Calculated properties

[PBEsol with a finer k-mesh on r²SCAN+rVV10 geometries] a shorted capacitor of polar (Pca21) Hf0.5Zr0.5O2 (001) between W(110) electrodes, 8 cation planes thick, ordered alloy, at +2% biaxial strain, bcc W strained to fit the film, abrupt single-domain model, polarization counted from cubic fluorite (remark: the same calculation in HSE06 missed its lab check): electron Schottky barrier height with polarization pointing toward the interface = 1.78 eV
[r²SCAN+rVV10] a shorted capacitor of polar (Pca21) HfO2 (001) between Ti-ended TiN(111) electrodes, 8 cation planes thick, rock-salt TiN strained to fit the film, abrupt single-domain model, polarization counted from cubic fluorite, with 1/2 O removed and 1/2 F added for each outermost cation at its top interface, polarized away from the top interface (remark: the same calculation in HSE06 missed its lab check): Φ_n (P pointing away from the interface) = 1.34 eV, electron Schottky barrier height with polarization pointing toward the interface = 1.29 eV, hole barrier height for polarization directed away from the interface = 3.64 eV, hole barrier Φ_h at the interface with positive bound polarization charge = 3.69 eV
[r²SCAN+rVV10] wurtzite Zn0.67Mg0.33O(0001) film sandwiched between two Mo(110) electrodes under short-circuit boundary conditions, 8 cation planes thick, ordered alloy with zigzag chains of the minority cation, bcc Mo strained to the film, single domain (remark: the same calculation in HSE06 missed its lab check; the electrode is strained by up to 5.3%; an interface reacted; carriers spilled into the film in r2SCAN+rVV10, so barriers and fields reflect a pinned band edge, not the interface): Φ_n (P pointing away from the interface) = -0.64 eV, electron Schottky barrier height with polarization pointing toward the interface = -0.01 eV, hole barrier height for polarization directed away from the interface = 2.78 eV, hole barrier Φ_h at the interface with positive bound polarization charge = 2.15 eV
[r²SCAN+rVV10] a shorted capacitor of polar (Pca21) Hf0.5Zr0.5O2 (001) between Mo(110) electrodes, 8 cation planes thick, ordered alloy, bcc Mo strained to fit the film, abrupt single-domain model, polarization counted from cubic fluorite, with W in place of the metal of the electrode's first plane at its top interface, polarized away from the top interface (remark: the same calculation in HSE06 missed its lab check): Φ_n (P pointing away from the interface) = 1.52 eV, electron Schottky barrier height with polarization pointing toward the interface = 1.59 eV, hole barrier height for polarization directed away from the interface = 3.09 eV, hole barrier Φ_h at the interface with positive bound polarization charge = 3.01 eV
[r²SCAN+rVV10] a shorted capacitor of wurtzite ZnO (0001) between N-ended MoN(0001) electrodes, 8 cation planes thick, NiAs-type MoN strained to fit the film, abrupt single-domain model (remark: the same calculation in HSE06 missed its lab check; an electrode reconstructed; carriers spilled into the film in r2SCAN+rVV10, so barriers and fields reflect a pinned band edge, not the interface): Φ_n (P pointing away from the interface) = 1.41 eV, electron Schottky barrier height with polarization pointing toward the interface = 0.91 eV, hole barrier height for polarization directed away from the interface = -0.22 eV, hole barrier Φ_h at the interface with positive bound polarization charge = 0.28 eV
[RPBE on r²SCAN+rVV10 geometries] a shorted capacitor of wurtzite AlN (0001) between Pt(111) electrodes, 8 cation planes thick, fcc Pt strained to fit the film, abrupt single-domain model, with 1/3 N removed and 1/3 O added for each outermost cation at its top interface, polarized away from the top interface (remark: the same calculation in HSE06 missed its lab check; an electrode reconstructed): Φ_n (P pointing away from the interface) = 2.94 eV, electron Schottky barrier height with polarization pointing toward the interface = 3.05 eV, hole barrier height for polarization directed away from the interface = 1.40 eV, hole barrier Φ_h at the interface with positive bound polarization charge = 1.29 eV
[RPBE on r²SCAN+rVV10 geometries] polar o-phase (Pca21) ZrO2 (111) layer between two grounded Au (111) contacts, single-domain film of 6 cation layers, sharp interfaces, fcc Au electrodes strained to the film lattice, P relative to cubic fluorite (remark: the same calculation in HSE06 missed its lab check; the electrode is strained by up to 6.8%; an electrode reconstructed): Φ_n (P pointing away from the interface) = 1.92 eV, electron Schottky barrier height with polarization pointing toward the interface = 1.64 eV, hole barrier height for polarization directed away from the interface = 2.03 eV, hole barrier Φ_h at the interface with positive bound polarization charge = 2.31 eV
[HSE06 band edges on the r²SCAN+rVV10 line-up] short-circuited SrVO3(001)/ZrO2(001)/SrVO3(001) capacitor with a polar Pca2_1 film and SrO-terminated electrodes, film thickness 8 cation planes, cubic perovskite SrVO3 matched to the film, single-domain model with abrupt interfaces, polarization counted from cubic fluorite (remark: this method missed its lab check; the electrode is strained by up to 6.3%; sensitive to spin): Φ_n (P pointing away from the interface) = 1.85 eV, electron Schottky barrier height with polarization pointing toward the interface = 2.42 eV, hole barrier height for polarization directed away from the interface = 3.69 eV, hole barrier Φ_h at the interface with positive bound polarization charge = 3.12 eV
[RPBE on r²SCAN+rVV10 geometries] short-circuited TiN(111)/ZrO2(001)/TiN(111) capacitor with a polar Pca2_1 film and Ti-terminated electrodes, single-domain slab with 8 cation planes, rock-salt-structured TiN strained to match it, abrupt contacts, P = 0 for cubic fluorite (remark: the same calculation in HSE06 missed its lab check; a band edge is near the Fermi level in r2SCAN+rVV10, so carriers may spill into the film; electrons in the film probably pin an interface's barrier): electron Schottky barrier height with polarization pointing toward the interface = 0.23 eV
[LDA on r²SCAN+rVV10 geometries] a shorted capacitor of polar (Pca21) Hf0.5Zr0.5O2 (001) between Ta(110) electrodes, 8 cation planes thick, ordered alloy, bcc Ta strained to fit the film, abrupt single-domain model, polarization counted from cubic fluorite (remark: the same calculation in HSE06 missed its lab check): Φ_n (P pointing away from the interface) = 0.88 eV, electron Schottky barrier height with polarization pointing toward the interface = 1.43 eV
[spin-polarized r²SCAN+rVV10 on geometries relaxed without spin] short-circuited TiN(111)/Hf0.5Zr0.5O2(001)/TiN(111) capacitor with a polar Pca2_1 film and Ti-terminated electrodes, 8 cation planes, ordered alloy model, TiN in the rock-salt structure strained to fit the film, abrupt interfaces with a single polar domain, P counted from cubic fluorite, top-interface first electrode plane with its metal swapped for Nb, polarized toward the top interface (remark: the same calculation in HSE06 missed its lab check): Φ_n (P pointing away from the interface) = 1.00 eV, electron Schottky barrier height with polarization pointing toward the interface = 1.83 eV, hole barrier height for polarization directed away from the interface = 3.63 eV, hole barrier Φ_h at the interface with positive bound polarization charge = 2.79 eV
[LDA on r²SCAN+rVV10 geometries] short-circuited LaNiO3(001)/ZrO2(001)/LaNiO3(001) capacitor with a polar Pca2_1 film and NiO2-terminated electrodes, film thickness 8 cation planes, cubic perovskite LaNiO3 matched to the film, single-domain model with abrupt interfaces, polarization counted from cubic fluorite (remark: the same calculation in HSE06 missed its lab check; the electrode is strained by up to 5.7%; an electrode reconstructed; sensitive to spin; carriers spilled into the film in r2SCAN+rVV10, so barriers and fields reflect a pinned band edge, not the interface): Φ_n (P pointing away from the interface) = 3.68 eV, electron Schottky barrier height with polarization pointing toward the interface = 3.72 eV, hole barrier height for polarization directed away from the interface = 0.14 eV, hole barrier Φ_h at the interface with positive bound polarization charge = 0.10 eV
[r²SCAN+rVV10] short-circuited MoN(0001)/Hf0.5Zr0.5O2(001)/MoN(0001) capacitor with a polar Pca2_1 film and Mo-terminated electrodes, 8 cation layers thick, ordered alloy, NiAs-type MoN strained to match the film, abrupt interfaces, single domain, polarization relative to cubic fluorite (remark: the same calculation in HSE06 missed its lab check; the electrode is strained by up to 8.1%): Φ_n (P pointing away from the interface) = 1.28 eV, electron Schottky barrier height with polarization pointing toward the interface = 2.24 eV, hole barrier height for polarization directed away from the interface = 3.34 eV, hole barrier Φ_h at the interface with positive bound polarization charge = 2.38 eV
[TASK on r²SCAN+rVV10 geometries] wurtzite-phase AlN (0001) layer between two grounded Ru (0001) contacts, 8 cation planes thick, hcp Ru strained to fit the film, abrupt single-domain model, with 1 N added for each outermost cation at its top interface, polarized away from the top interface (remark: the same calculation in HSE06 missed its lab check): Φ_n (P pointing away from the interface) = 4.21 eV, electron Schottky barrier height with polarization pointing toward the interface = 4.04 eV, hole barrier height for polarization directed away from the interface = 1.80 eV, hole barrier Φ_h at the interface with positive bound polarization charge = 1.97 eV
[LDA on r²SCAN+rVV10 geometries] short-circuited TiC(111)/HfO2(001)/TiC(111) capacitor with a polar Pca2_1 film and C-terminated electrodes, 8 cation planes thick, rock-salt TiC strained to fit the film, single domain, polarization counted from cubic fluorite (remark: the same calculation in HSE06 missed its lab check; an electrode reconstructed; an interface reacted): Φ_n (P pointing away from the interface) = 1.49 eV, electron Schottky barrier height with polarization pointing toward the interface = 2.60 eV, hole barrier height for polarization directed away from the interface = 2.92 eV, hole barrier Φ_h at the interface with positive bound polarization charge = 1.80 eV
[r²SCAN+rVV10] a shorted capacitor of wurtzite Zn0.67Mg0.33O (0001) between C-ended TaC(111) electrodes, 8 cation planes thick, ordered alloy with zigzag chains of the rarer cation, rock-salt TaC strained to fit the film, abrupt single-domain model (remark: the same calculation in HSE06 missed its lab check; a band edge is near the Fermi level in r2SCAN+rVV10, so carriers may spill into the film): Φ_n (P pointing away from the interface) = -0.79 eV, electron Schottky barrier height with polarization pointing toward the interface = 1.16 eV, hole barrier height for polarization directed away from the interface = 2.91 eV, hole barrier Φ_h at the interface with positive bound polarization charge = 0.96 eV